formula, system, method, length of the newly formed Ga–F bond in the product [Å]
GaN(10-10) surface with one OH on every surface Ga atom and one H on every surface N atom, "etch step *Ga + *NH2 + HF(g) → *Ga-F + NH3(g) (HF turning NH2 into NH3; once the site has reacted with 1 HF), 0.99 nm² supercell", r2SCAN+rVV10, 1.95